First-principles data

Calculations on the rocksalt NZr(001) surface (4.6 Å thin film) with rev-vdW-DF2 yield a work function of 3.1 eV. Measurements on NZr (Fm-3m) find a work function of 3.9 eV.